Calculations on orthorhombic Li5(PO4)F2 (space group Amm2) with r2SCAN shifted to the HSE06 gap yield a refractive index at long wavelengths of 1.51, an electronic permittivity of 2.29, a refractive index at 589 nm of 1.52, a birefringence at long wavelengths of 0.011, a birefringence at 589 nm of 0.011 and a Abbe number of 93.
As measured, Si (Fd-3m) has a refractive index of 3.42 (at 4000 nm). As measured, Si (diamond, Fd-3m) has an electronic permittivity of 11.7 (300 K). Calculations on open-framework Si (Si24) with r2SCAN shifted to the HSE06 gap yield a refractive index at long wavelengths of 3.37, an electronic permittivity of 11.3, a refractive index at 589 nm of 3.88, a birefringence at long wavelengths of 0.108, a birefringence at 589 nm of 0.234 and an onset of direct absorption at 1 per μm of 2.22 eV.
Calculations on triclinic C22H20F12HgN4P2 (space group P-1) with r2SCAN+rVV10 shifted to the HSE06 gap yield a refractive index at long wavelengths of 1.70, an electronic permittivity of 2.89, a refractive index at 589 nm of 1.73, a birefringence at long wavelengths of 0.178, a birefringence at 589 nm of 0.201 and a Abbe number of 29.
With r2SCAN+U+rVV10 shifted to the HSE06 gap, we obtain for trigonal VBr2 (space group P-3m1) a refractive index at long wavelengths of 1.97, an electronic permittivity of 3.87, a refractive index at 589 nm of 2.01, a birefringence at long wavelengths of 0.066, a birefringence at 589 nm of 0.076 and a Abbe number of 30.
Calculations on tetragonal Cs2TcI2Br4 (space group I4/mmm) with r2SCAN+rVV10 shifted to the HSE06 gap yield a refractive index at long wavelengths of 2.14, an electronic permittivity of 4.58, a refractive index at 589 nm of 2.38, a birefringence at long wavelengths of 0.143, a birefringence at 589 nm of 0.258 and an onset of direct absorption at 1 per μm of 2.50 eV.
With r2SCAN+U shifted to the HSE06 gap, we obtain for triclinic Na2LiNi3O6 (space group P-1) a refractive index at long wavelengths of 2.27, an electronic permittivity of 5.17, a refractive index at 589 nm of 2.49, a birefringence at long wavelengths of 0.525, a birefringence at 589 nm of 0.601 and an onset of direct absorption at 1 per μm of 2.41 eV.
Calculations on rhombohedral NaLi2AlH6 (space group R3) with r2SCAN shifted to the HSE06 gap yield a refractive index at long wavelengths of 1.79, an electronic permittivity of 3.21, a refractive index at 589 nm of 1.84, a birefringence at long wavelengths of 0.000, a birefringence at 589 nm of 0.000 and a Abbe number of 25.
Calculations on triclinic C9H9BrN2O4 (space group P-1) with r2SCAN+rVV10 shifted to the HSE06 gap yield a refractive index at long wavelengths of 1.76, an electronic permittivity of 3.10, a refractive index at 589 nm of 1.81, a birefringence at long wavelengths of 0.500, a birefringence at 589 nm of 0.565 and a Abbe number of 19.